Calculated properties

| compound | space group | system | method | remark | result |
|---|---|---|---|---|---|
| DyCdGa | P-62m | - | DFT-r2SCAN | - | bulk modulus 77 GPa |
| stannite-type GaZn2CuS4 | - | - | r²SCAN+rVV10 | - | ρ 4.32 g cm⁻³; energy above the lowest-energy combination of other phases 3 meV atom⁻¹; cohesive energy (E_coh) 3.69 eV atom⁻¹ |
| PtZrGe(100) surface | Pnma | - | DFT-r2SCAN | - | surface energy 2.12 J/m^2 |
| Bi3In3Y10(10-12) surface | P-62m | - | r²SCAN+rVV10 | - | surface energy 1.13 J/m^2 |
| InAu2Ca | P63/mmc | - | DFT-r2SCAN | - | r.m.s. velocity on the Fermi surface 8.49 10⁵ m/s; Drude plasma frequency for E ∥ a 6.13 eV; plasma frequency along the b axis 6.13 eV; ħω_p,c 4.46 eV |
| ordered In0.5Al0.5S | P3m1 | - | r²SCAN with independent particles and HSE06's gap, where absorption reaches 1 per μm | by direct transitions alone, 0.35 eV above the indirect gap | threshold energy hν for an absorption coefficient of 1 per micron 1.73 eV |
| Mo3Mg2O8 | P63mc | - | r²SCAN+U | - | 4-phonon to total scattering rate ratio τ_4ph⁻¹/τ_tot⁻¹ for heat-carrying modes (phonon BTE, r2SCAN+U, 300 K) 1.6 %; gain in phonon thermal conductivity at 300 K with a single isotope per element (r2SCAN with a Hubbard U) 5.5 % |
| InMgCuTe3 | Cm | - | r²SCAN+rVV10 | - | bulk modulus 46 GPa |
| SnPbTe2 | R-3m | - | r²SCAN+rVV10 | - | mean atomic volume 33.0 Å³ per atom |
| CuBeGaSe3 | Cc | (33-1) surface | DFT-r2SCAN | - | surface energy 0.49 J/m^2 |
| MnNi3 | Pm-3m | - | a learned potential, Reuss's bound at 300 K, on a structure that the potential relaxed and DFT didn't | - | Reuss-averaged bulk modulus BR at 300 K (ML potential) 158.7 GPa |
| In2Pt2Sc(100) surface | Pmmn | - | r²SCAN+rVV10 | - | vacuum work function 4.28 eV |
| AlNi2Sc | Fm-3m | - | r²SCAN, Reuss's bound at 300 K | - | Reuss bulk modulus KR at 300 K (r2SCAN) 137.2 GPa |
| Sc2SiS | Cmcm | - | Boltzmann equation in the hybrid HSE06 | - | relative coherence contribution to the lattice thermal conductivity at 300 K (BTE, HSE06) 1.04 %; mean phonon Γ/ω (HSE06, 300 K) 0.6 % |
| Li4Ba3Bi4 | Immm | - | G0W0 from r²SCAN | - | quasiparticle band narrowing at the Fermi energy (G₀W₀ on top of r²SCAN) -12 %; occupied quasiparticle bandwidth from one-shot GW on r2SCAN 3.47 eV; Fermi-level renormalisation factor Z from single-shot GW on r²SCAN 0.684 |
| InGa7N8 | Cm | - | DFT-r2SCAN | - | κ_lat along the a axis at 300 K from the phonon Boltzmann equation in r2SCAN 90.25 W/mK; b-axis lattice thermal conductivity at 300 K from the Boltzmann transport equation with r2SCAN 98.24 W/mK; c-axis κ_lat at 300 K from first-principles Boltzmann transport (r²SCAN) 93.04 W/mK; phonon mean free path at 50% cumulative lattice thermal conductivity at 300 K (BTE, r2SCAN) 490.4 nm; direction-averaged phonon thermal conductivity of the isotopically pure crystal at 300 K from the Boltzmann transport equation with r2SCAN 107.67 W/mK; four-phonon contribution to the total scattering rate of heat-carrying phonons at 300 K (BTE, r2SCAN) 4.0 % |
| Sr2Sb | I4/mmm | (100) surface | r²SCAN+rVV10 | - | vacuum work function 2.73 eV |
| TbKTe4(112) surface | P4/nbm | - | DFT-PBEsol | - | surface energy 0.41 J/m^2 |
| SnZnSbP | Cc | - | r²SCAN+rVV10 | - | calculated band gap Eg 0.59 eV |
| HfTi7N8 | Fm-3m | - | DFT-r2SCAN | - | elastic shear modulus 193 GPa; Young's modulus 474 GPa |
| ZrSi2O6 | C2/c | - | DFT-r2SCAN | - | net magnetization 0.00 μB per atom |
| ordered BeTe0.5Se0.5 | I-42d | - | DFT-HSE06 | - | calculated min. direct gap 2.95 eV |
| Y5AlS4 | I4/m | - | DFT-r2SCAN | - | bulk modulus 82 GPa |
| Sc4SiTe3 | P2/c | - | r²SCAN+rVV10 | - | bulk modulus 69 GPa |